Computed values

When HfZr2Co9 (R-3m) (-2% biaxial strain in the (0001) plane) is calculated with r²SCAN, the average volume per atom is 12.3 A^3/atom.
We ran GGA-PBEsol on BaSc2Se4O12 (P-1) (remark: doubtful) and found that its m_e* is 1.36 m_0.